amorphous gallium zinc oxide with an atomic Ga:Zn ratio of 5:1, O atom (neighbours Ga at 1.90 Å (which has 4 O), Ga at 1.90 Å (3 O), Ga at 2.01 Å (5 O); 2.61 Å from the defect) at an O vacancy (charge +1; the missing O was bonded to 1 Ga and 2 Zn; nearest metals Ga at 1.9 Å, Zn at 2.3 Å, Zn at 2.5 Å, Ga at 3.3 Å and Ga at 3.5 Å); LAK on r2SCAN geometries (remark: a learned potential made the glass; this form is never the stable one in HSE06); net s spin on the atom (in its PAW sphere) 0.008 electrons; net p spin on the atom (in its PAW sphere) 0.064 electrons
amorphous In-Ga-Zn oxide (In:Ga:Zn = 1:4:1), O atom (neighbours Ga at 1.88 Å (which has 4 O), Ga at 2.05 Å (5 O), In at 2.16 Å (4 O), Ga at 2.33 Å (6 O); 3.24 Å from the defect) at an O vacancy (charge +1; the missing O was bonded to 1 In, 1 Ga and 1 Zn; nearest metals In at 2.0 Å, Ga at 2.1 Å, Zn at 2.2 Å, Ga at 3.3 Å and Ga at 3.7 Å); LAK on r2SCAN geometries (remark: a learned potential made the glass; this form is never the stable one in HSE06); net s spin on the atom (in its PAW sphere) 0.008 electrons; net p spin on the atom (in its PAW sphere) 0.063 electrons